Simulation summary

| formula | space group | system | functional | remark | substitution energy [eV] |
|---|---|---|---|---|---|
| Mg2S8ScTi3 | R-3m | As-for-S substitution (As_S) (next to 1 Mg and 3 Ti), site fraction 1/16 | r2SCAN meta-GGA | - | 1.7 |
| Ti3Sn | Pm-3m | Ba substituting for Ti, 1 in 24 | MACE-MPA-0 (machine-learned potential) | - | 3.2 |
| tetragonal Gd2Mo3O12 | - | N-for-O substitution (N_O) (site 3 of 4), site fraction 1/24 | r2SCAN meta-GGA | doubtful: it includes the strain energy of another functional's geometry | 5.1 |
| SnGe3Si6 | R3m | As substituting for Si (site 6 of 6), 1 in 42 | HSE06 hybrid DFT | doubtful: it includes the strain energy of another functional's geometry | 0.7 |
| C2SiTi | R3m | Hf-for-Ti substitution (Hf_Ti) (site 2 of 2), site fraction 1/8 | DFT (PBEsol) | - | 0.2 |
| ordered CdSe0.4Te0.6 | Cm | I-for-Se substitution (I_Se), site fraction 1/6 | optB88-vdW | doubtful: it includes the strain energy of another functional's geometry | 0.5 |
| Au2CoCuSn4 | P2/m | Cd-for-Cu substitution (Cd_Cu), site fraction 1/4 | vdW-DF | doubtful: it includes the strain energy of another functional's geometry | 0.6 |
| ordered W0.5Mo0.5S1.5Se0.5 | P-3m1 | I-for-Se substitution (I_Se), site fraction 1/6 | MACE-MPA-0+D3(BJ) (machine-learned potential) | - | 1.0 |
| SeTe2 | R3m | Sb-for-Se substitution (Sb_Se), site fraction 1/16 | r²SCAN+D3(BJ) | - | 0.9 |
| NbRh | P4/mmm | Cu-for-Rh substitution (Cu_Rh), site fraction 1/16 | r2SCAN meta-GGA | doubtful | 1.0 |
| P2S4Zr5 | R-3m | As-for-P substitution (As_P), site fraction 1/6 | r²SCAN+D3(BJ) | - | 0.7 |
| ZrCuGa | F-43m | Hf substituting for Zr, 1 in 8 | DFT (PBEsol) | - | 0.2 |
| BaLaTe2 | R3m | Ca-for-Ba substitution (Ca_Ba), site fraction 1/7 | DFT (PBEsol) | - | 0.6 |
| wurtzite SZn | - | Zr-for-Zn substitution (Zr_Zn), site fraction 1/18 | AM05 | doubtful: it includes the strain energy of another functional's geometry | 1.3 |
| AsLa2O2SbZn2 | P4mm | Cd-for-Zn substitution (Cd_Zn), site fraction 1/8 | r2SCAN meta-GGA | - | 0.3 |
| LaPS | Pnma | Ge substituting for P, 1 in 8 | optB88-vdW | doubtful: it includes the strain energy of another functional's geometry | 1.0 |